Simulation summary

adsorbate-free Mo (110) facet, surface Mo atom (bonded to H and 10 Mo, and to C and Hf of the adsorbate; 0.1 Å above the adsorbate-free surface's top heavy atom; one of 2 alike) beside reacted HfCp2Me2 (split into C11H13Hf (on Mo) and CH3 (on Mo)), coverage = 0.89/nm2 / r2SCAN+rVV10 (remark: other products may be lower) / length of the Mo–H bond: 2.01 angstrom / d_min(Mo–Mo): 2.71 angstrom / longest Mo–Mo bond: 3.18 angstrom / Mo–C bond length to the adsorbate: 2.50 angstrom / Mo–Hf bond length to the adsorbate: 3.15 angstrom